At the rev-vdW-DF2 level, Ir(PF3)3 on the (111) surface of iridium (remark: some starts fell apart, so it may be short-lived) shows a minimum Ir-Ir bond length between adsorbate and surface of 2.69 Å, a d(Ir–P) in the adsorbate of 2.22 Å and a d(F–P) in the adsorbate of 1.57 Å.